Simulation summary

| formula | symmetry | system | theory | remark | result |
|---|---|---|---|---|---|
| (100) tetragonal TiTa2Si2 surface | P4/mbm | 6.6 Å film | DFT (PBEsol) | - | surface energy per unit area 3.1 J m⁻² |
| orthorhombic Sr3Mg4Au4 | Immm | neutral antisite Mg on the Au sublattice (MgAu) (8-fold site), 33-atom cell | DFT (r2SCAN) | - | average outward relaxation of the first-neighbor shell around the defect 0.092 Å; largest displacement of a host atom 0.252 Å |
| VCrIrSi | F-43m | (110) surface, 8.2 Å film | vdW-DF-C09 | - | magnetization M 0.2 μ_B/atom |
| (100) tetragonal Fe3Pt surface | I4/mmm | 7.3 Å film | HISS | doubtful: the run may have ended in a false, metastable or unconverged electronic or spin state | electronic density of states near the Fermi level (within about 0.2 eV) 0.267 states/eV per atom; spin polarisation of the electronic states near the Fermi level -7.79 %; maximum atom-resolved spin moment 3.457 μ_B |
| monoclinic VPtS4 | C2/m | ultrathin sheet, 2 layers | rVV10 | - | work function φ 6.0 eV |
| (11-20) rhombohedral Ba2MgAu6Si surface | R-3m | 6.7 Å film | HISS | doubtful: it includes the strain energy of another functional's geometry | surface energy per unit area 0.6 J m⁻² |
| Ba3Se2Po | P-3m1 | - | PET-MAD-S 1.6 (machine-learned potential) | - | cell volume per atom 39 A^3/atom |
| (001) monoclinic FeAs4 surface | C2/m | 4.6 Å film | PBEsol+SOC | - | work function φ 4.7 eV |
| monoclinic Ta2Nb6AsP7 | Pm | neutral vacant Nb site (VNb) (site 6 of 6), 32-atom cell, from the pure elements | hybrid DFT (HSE06) | doubtful: it includes the strain energy of another functional's geometry | E_f 5.0 eV |
| Y3Au4Si4 | Immm | neutral Si-on-Au antisite (4-fold site), 33-atom cell, from the pure elements | PET-OMat-S (machine-learned potential) | - | E_f 0.9 eV |
| monoclinic ordered Sn0.25Ge0.75O2 | C2 | Al on the Ge site (AlGe) (site 2 of 2), 1 in 6 | BLYP | - | total spin magnetic moment of the cell 1.002 μ_B; maximum atom-resolved spin moment 0.273 μ_B |
| GaIn2N3 | Imm2 | - | DFT (LDA) | doubtful: the gap is so narrow that the bands may be crossed or inverted | theoretical bandgap energy 0.1 eV |
| (110) tetragonal ordered PdIn0.5Al0.5 surface | P4/mmm | 8.6 Å film | HISS | - | work function φ 4.7 eV |
| triclinic Ge4RuP4 | P1 | - | DFT (r2SCAN) | - | theoretical largest energy gap near the Fermi level 1.270 eV; theoretical ε(lowest unoccupied) − ε(highest occupied) 1.270 eV |
| cubic LaYZnAl | F-43m | neutral vacant La site (VLa), 32-atom cell, from the pure elements | DFT (PBEsol) | - | E_f 2.1 eV |
| SiSn | I-4m2 | Mg substituting for Sn (next to 4 Sn), 1 in 25 | DFT (r2SCAN) | - | cell length a 4.186 Å; c 30.79 Å; average distance from the impurity site to the 4 nearest atoms 2.728 Å; relative variation of the volume per atom -0.383 % |